DFT results

## cubic caesium lead chloride (space group #221)
DFT (PBEsol) results
theoretical direct band gap: 1.756 eV

## PtPdS4O10 (space group #2)
rVV10 results
remark: without LO-TO splitting
highest-frequency Γ mode without LO–TO splitting: 989 cm-1

## Pt3SSe3Te2 (space group P3m1)
DFT (PBE) results
remark: doubtful
DOS within ~0.2 eV of EF: 0.293 states/eV per atom

## Ge2ZrO6 (space group #71)
DFT (PBEsol) results
average electron effective mass: 0.24 m_e